Computed values

DFT (r2SCAN) predicts that vanadium-site Ge in α-vanadium pentoxide (1 out of 8) has an a of 3.545 angstrom, a unit-cell parameter b of 11.49 angstrom, a unit cell dimension c of 4.365 angstrom, an average distance from the dopant site to its 5 nearest neighbors of 1.832 angstrom and a ΔV/V (per-atom volumes) of -0.301 %.
r²SCAN+rVV10 predicts that hexagonal ScMoC2(11-20) surface (P6_3/mmc) (7.8 Å thick) has a specific surface energy of 3.0 J m-2.
PET-OMAD-S (machine-learned potential) gives orthorhombic TiCu2(100) surface (Cmcm) (11.8 Å thick) a specific surface energy of 2.2 J m-2.
DFT (r2SCAN) predicts that a (001) surface slab of MoNi2 (about 11 Å thick, with cobalt in place of the outermost nickel) has a density of states N(E) averaged over approximately E_F ± 0.2 eV of 0.774 states/eV per atom, a spin polarization near the Fermi level of -2.85 % and a highest spin moment of any atom of 1.691 Bohr magnetons.